| Compound | Space group | Case | Functional | Remark | Workfunction [eV] |
|---|---|---|---|---|---|
| WMoS2Se2 | - | Sb substituting for Se (next to 2 Mo and 1 W) in a sheet, 1 in 12 | GGA-PBEsol | doubtful | 5.79 |
| IrTa₃Zr₂ | P6₃/mmc, No. 194 | (101̄0) slab, thickness t = 14.3 Å | r2SCAN+SOC | - | 3.89 |
| Ga₄Co₃ | R3̄m, No. 166 | (0001) slab, thickness t = 19.2 Å | GGA-PBEsol | - | 4.76 |
| CuZr₈ | I4/mmm, No. 139 | (100) slab, thickness t = 9.5 Å | GGA-PBEsol | - | 3.50 |
| AuPtCa₂ | P2₁/m, No. 11 | (110) slab, thickness t = 10.2 Å | SCAN+rVV10 | - | 4.07 |
| Cu₂Ag₃ | P4/nmm, No. 129 | (101) slab, thickness t = 11.2 Å | r2SCAN meta-GGA | - | 4.23 |
| RhCsSe₂ | R3m, No. 160 | (112̄0) slab, thickness t = 3.9 Å | SCAN | - | 2.91 |
| MnScGe | P4/nmm, No. 129 | (001) slab, thickness t = 6.7 Å | DFT-LDA | - | 3.23 |
| AlZr₃N | - | (110) film, with a thickness of about 10 Å | GGA-PBEsol | - | 3.32 |
| In4SbSe3 | I4/mmm | (100) surface, 8.8 Å film | HSE06 hybrid DFT | - | 4.25 |
| MoSrF₆ | I4/m, No. 87 | (110) slab, thickness t = 8.7 Å | AM05 | - | 4.48 |
| Fe₄NbHf₅ | P4/mmm, No. 123 | (101) slab, thickness t = 12.2 Å | HSE06 hybrid DFT | - | 3.83 |
| RhNi3Al4 | P4/mmm | (110) surface, 6.1 Å film | HSE06 hybrid DFT | doubtful: the k-mesh, or the interpolation on it, may be too coarse | 4.86 |
| Ir₅VNb₄ | P4/mmm, No. 123 | (110) slab, thickness t = 8.0 Å | HSE12 | - | 4.57 |
| Ge₂C | I4₁/amd, No. 141 | (110) slab, thickness t = 11.0 Å | r2SCAN meta-GGA | - | 5.18 |
| SnGaMg₄ | P4/mmm, No. 123 | (101) slab, thickness t = 11.4 Å | r2SCAN+D3(BJ)-ATM | - | 3.69 |
| fluorite-type In₂Pt | - | (311) slab, thickness t = 7.7 Å | GGA-PBEsol | - | 4.42 |
| RuLi₂Br₆ | P3̄1m, No. 162 | sheet, layer number N = 1 | r2SCAN+D3(BJ) | doubtful: the run may have ended in a false, metastable or unconverged electronic or spin state | 6.47 |
| ZnCuPdCa | R3m, No. 160 | (112̄0) slab, thickness t = 4.3 Å | r2SCAN+D3(BJ) | - | 3.91 |
| Sn₄NiCo | R3̄m, No. 166 | (112̄0) slab, thickness t = 6.5 Å | HSE06 hybrid DFT | - | 4.49 |
| Ni3Cu5In4 | P-3m1 | (10-10) surface, 11.1 Å film | HSE06 hybrid DFT | - | 4.35 |
| Mo2S2SeTe | - | As substituting for S (site 2 of 2) in a sheet, 25% As | mTASK | doubtful | 4.97 |
| AgAu₈Pd₂ | C2/m, No. 12 | (110) slab, thickness t = 7.8 Å | optB88-vdW | - | 5.03 |
| MoW₂Ta₃ | Cmmm, No. 65 | (010) slab, thickness t = 13.6 Å | r2SCAN+SOC | - | 4.77 |